DFT results

We ran r²SCAN on Na2CuF5 in Imm2 and found that its electron density of states mass is 7.2 m_e, its effective density of conduction states at 300 K is 4.9e+20 per cm³, its distance to the next conduction band of its spin is 0.71 eV, its hole mass is 18 m_e, its hole density of states mass is 13 m_e and its effective density of valence states at 300 K is 1.2e+21 per cm³.